Calculated properties

With r²SCAN+rVV10, we obtain for a surface Si atom (bonded to 4 N, and to N of the adsorbate; 1.7 Å below the adsorbate-free surface's top heavy atom) beside intact adsorbed NH3 on amorphous Si₃N₄ (NH₂: 4.3 nm⁻², NH: 4.3 nm⁻²) (at a coverage of 0.86/nm²) (remark: one small patch, and a learned potential made the glass; the surface is metastable, as it has a lower form) a shortest Si–N bond length of 1.76 angstrom, a longest Si–N bond of 1.85 angstrom and a Si–N bond length to the adsorbate of 2.05 angstrom.